DFT results

compound, symmetry, case, method, remark, result
CaPtO3, Cmcm, -, LDA, doubtful: it includes the strain energy of another functional's geometry, formation energy from the elements -1.96 eV/atom
scheelite-type HfSiO₄, -, biaxially strained by +1.2% in the (110) plane, PBEsol, -, energy difference ΔE with respect to the unstrained lattice 3.696 meV/atom; mean in-plane stress (negative in compression) 5.045 GPa
AuCuSi, F-43m, -, LDA, -, mean atomic volume 15.3 Å³ per atom
BaPtZn, P6₃/mmc, -, PET-OMat-S (machine-learned potential), -, mean atomic volume 26.9 Å³ per atom
AgMnAlTe₃, Cm, -, r2SCAN, not the ground state, net magnetization 0.83 μB/atom
CsAlC₂O₆, R-3, -, r²SCAN-L, -, formation energy from the elements -2.01 eV/atom
BaCdH2O2At2, Cm, -, LDA, -, conduction-band effective mass 0.26 mₑ
PdGa₂S₄, C2/m, constrained to the FeGa₂S₄ lattice, rVV10+SOC, -, DOS within ~0.2 eV of EF 0.512 states/eV per atom